DFT results

Task: estimate the PBE result for the (110) surface plane of iron carbide Fe₃C₂ (#139) (film thickness 6.0 Å).
Answer: surface energy σ 0.71 J/m2

Q: What does PBEsol give for N substituting for O (site 3 of 3) in Ta2O5 (Pmmn) (10% N) (remark: doubtful: the moment doesn't fit the electron count, so bands are partly filled on this k-mesh)?
A: The calculated maximum gap around the Fermi energy is 0.932 eV and the calculated energy gap between occupied and unoccupied states is 0.000 eV.
Measurements on undoped Ta2O5 (phase not stated) find a band gap of 4.2 eV (300 K).

Task: estimate the HSE06 result for a (0001) surface slab of tellurium (roughly 8 Å in thickness, outermost Te sites occupied by S) (remark: doubtful: this k-mesh is coarse for a metal).
Answer: E_vac − EF 5.03 eV

Q: What does PBE give for the dialuminum trisulfide(101̄1) surface (#167) (film thickness 5.0 Å)?
A: The valence band maximum below the vacuum level is 6.22 eV.

Q: What does PET-OMat-S+D3(BJ) (machine-learned potential) give for Bi1 Sb3 Se1 Te5 (#8)?
A: The average volume per atom is 31.3 A^3/atom.

Task: estimate the RPBE result for Zn substituting for Al in GaAlNP (R3m) (1 in 7) (remark: doubtful: it includes the strain energy of another functional's geometry).
Answer: substitutional energy 1.62 eV

Task: estimate the PBE result for the point defect Ag_Ge in GST-124 (#160) (1/4 substitution) (remark: doubtful: it includes the strain energy of another functional's geometry).
Answer: substitutional energy 0.32 eV

Task: estimate the LDA result for the zirconium diphosphide(010) surface (#62) (film thickness 5.2 Å).
Answer: E_vac − EF 4.41 eV

Task: estimate the PBEsol result for Pb3ZrHfSnO9 (Cm).
Answer: average volume per atom 14.2 A^3/atom

Q: What does HSE06+D3(BJ) give for the cadmium scandium indium oxide CdScInO₄ (#160)?
A: The calculated band gap Eg is 2.57 eV.

Q: What does PET-OMat-S+D3(BJ) (machine-learned potential) give for I substituting for Se in SnSSe (P2/m) (1 in 8)?
A: The substitutional energy is -0.17 eV.

Task: estimate the MACE-MPA-0+D3(BJ) (machine-learned potential) result for the indium aluminum gallium oxide InAl₂GaO₆ (#146).
Answer: bulk modulus B0 207 GPa

Task: estimate the LDA result for the (112̄0) surface plane of Mo-Ru compound MoRu (#187) (film thickness 8.2 Å).
Answer: E_vac − EF 4.48 eV

Task: estimate the PBE result for indium monophosphide.
Answer: a-axis lattice constant 5.946 Å, crystal density 4.606 g/cm³, average nearest-neighbor distance 2.575 Å and average bond length from In to its 4 closest atoms 2.575 Å
As measured, it has a = 5.87 Å (cubic, single crystal) and a density of 4787 kg/m³, or 4.787 g/cm³ (cubic -43m).

Task: estimate the PET-OMAD-S (machine-learned potential) result for the (110) surface of InGaN2 (I-42d) (3.4 Å film).
Answer: surface energy σ 1.35 J/m2

Task: estimate the PBE result for the (100) surface plane of platinum nickel germanide PtNiGe (#119) (film thickness 9.7 Å).
Answer: average nearest-neighbor distance 2.424 Å, distance between the top and bottom atomic planes of the slab 8.111 Å and minimum nearest-neighbour distance 2.339 Å

Q: What does PBE give for N substituting for C in Nb2C (P-3m1) (11.1% N)?
A: The density of states within about 0.4 eV of the Fermi energy is 0.459 states/eV per atom.

Q: What does HSEsol give for the scandium tantalum niobium oxide Sc₂TaNbO₈ (#21)?
A: The calculated band gap Eg is 3.65 eV.

Q: What does PBE+D3(BJ) give for the (0001) surface of CaMg2Sb2 (P-3m1) (7.5 Å film)?
A: The EA is 2.50 eV.

Task: estimate the RPBE+D3 result for In3AsSb2 (Cmc21).
Answer: density of states within about 0.4 eV of the Fermi energy 0.352 states/eV per atom

Q: What does PBE give for the (101) surface plane of potassium iron arsenide KFe₂As₂ (#139) (film thickness 7.2 Å)?
A: The surface energy σ is 0.81 J/m2.

Q: What does PBEsol give for the ilmenite lithium metaniobate(0001) surface (film thickness 18.9 Å)?
A: The valence band maximum below the vacuum level is 6.75 eV.

Task: estimate the MACE-MPA-0 (machine-learned potential) result for the indium aluminum oxide InAlO₃ (#12).
Answer: formation enthalpy -2.42 eV per atom

Task: estimate the SevenNet-0 (machine-learned potential) result for the point defect Zn_Fe in lanthanum iron silicide LaFeSi (#129) (1/8 substitution).
Answer: substitutional energy 0.64 eV

Task: estimate the r²SCAN+rVV10 result for the (101) surface of Ba3Sc2O6 (I4/mmm) (12.1 Å film).
Answer: EA 1.58 eV

Q: What does PBEsol give for a neutral Se-on-S antisite (site 2 of 2) in Pb5S4Se (C2/m) (30-atom cell, from the pure elements)?
A: The E_f is 0.09 eV.

Q: What does PBE give for the point defect C_N (next to 3 Ge) in Ge3 N8 Si3 (#146) (1/16 substitution)?
A: The calculated maximum gap around the Fermi energy is 1.745 eV and the calculated energy gap between occupied and unoccupied states is 1.175 eV.

Task: estimate the LDA result for a sheet of PbCdTe2 (R3m) (2 layers) (remark: doubtful).
Answer: EA 4.40 eV

Q: What does PW91 give for the (010) surface plane of gallium aluminum phosphide GaAlP₂ (#26) (film thickness 20.0 Å)?
A: The EA is 3.83 eV.

Q: What does WC give for S1 Ta1 Te3 W1 (#6)?
A: The average volume per atom is 23.8 A^3/atom.

Q: What does PBEsol give for the point defect V_Pb⁰ in barium lead niobium oxide BaPbNb₂O₆ (#123) (40-site supercell)?
A: The average outward relaxation of the first-neighbor shell around the defect is 0.050 Å and the maximum displacement of a host atom from its unrelaxed position is 0.070 Å.

Task: estimate the PBE+D3(BJ) result for a sheet of Ga2TeSe (R3m) (2 layers) (remark: doubtful).
Answer: valence band maximum below the vacuum level 4.84 eV